First-principles data

compound; space group; case; theory; computed E_g [eV]; measured
trigonal Cu2SnIn; P-3m1; P-3m1 order with 25% unlike pairs; BEEF-vdW; 0.00; -
tetragonal ordered BaMg2Zn0.5Cd0.5Ni; P4mm; on the lattice of Ba2Mg4Au2ZnCd; HSE; 0.00; -
rhombohedral InMoO2; R-3m; -; HSE; 0.00; -
trigonal MnZn2O3; P-3m1; -; HSE; 1.56; -
tetragonal Pt5Pd4Co4; I4/m; -; SCAN+rVV10; 0.00; -
orthorhombic Pd2PtCo; Pmmm; -; GGA-PBEsol; 0.00; -
monoclinic ordered Sn0.5Ge0.5Se0.25S0.25Te0.5; Pm; -; TM; 0.32; -
CaFeOTe; P21/m; +2% biaxial strain in the (001) plane; B3PW91; 2.82; -
monoclinic ordered Mg0.5Cd0.5Cu2P2; C2/m; -; r²SCAN; 0.00; -
orthorhombic TaAl2C2; Immm; -; r²SCAN-L; 0.00; -
trigonal TaTi2S2Se4; P3m1; -; HSE06+D3(BJ); 0.00; -
cubic TlBa2SbO6; Fm-3m; -; r²SCANh; 1.03; -
AgAu5Cu; Imm2; -; HISS; 0.00; -
orthorhombic AlOBr; Pmmn; -; HLE17; 4.92; -
monoclinic ordered KTe0.75Se0.25; Pm; -; HSE; 1.48; -
orthorhombic AlCuNb; Imma; on the lattice of ZrCuAl; HSE; 0.00; -
D1a Ni4W; -; +3% biaxial strain in the (110) plane; r²SCAN; 0.00; -
monoclinic HgMnBr2; C2/m; on the lattice of MnHgCl2; HSE; 2.10; -
hexagonal ZrMgTe2; P63/mmc; at 2 GPa; MS2; 0.25; -
rhombohedral Bi2InTe4; R-3m; R-3m order with 40% unlike pairs; HSE06+D3(BJ); 0.00; -
rhombohedral Sn2ScLiO6; R3; -; N12-SX; 4.52; -
triclinic ordered Ag2ZnSn0.5Si0.5O4; P1; -2.4% biaxial strain in the (100) plane, other dimensions held; GW (G0W0@r²SCAN); 1.44; -
rhombohedral ordered Cs0.5Rb0.5BrF2; R-3m; -; HSE; 5.03; -
Ga4Si2TeSe; I-4; -; HSE; 1.29; -
rhombohedral InCuSi2O6; R3; +1% biaxial strain in the (0001) plane; HSE; 2.14; -
orthorhombic CoFe7; Pmmm; on the lattice of Fe7Pt; GGA-PBEsol; 0.00; -
trigonal AgLiKF6; P-31c; -; mBEEF; 0.00; -
ThSeF2; Pmmn; on the lattice of ThSF2; DD-r²SCANH; 3.93; -
monoclinic Zn2BeMg3S6; Cm; -; evGW@r²SCAN; 5.25; -
monoclinic Pb2GeS4; P21/m; -; LDA; 1.33; Pb2GeS4 (α, monoclinic, P21/c): band gap 2.29 eV
tetragonal La3GeN2; I4/mmm; -; HSE; 0.00; -
tetragonal ordered Hf0.5Zr0.5TiAs; I4mm; -; HSE; 0.00; -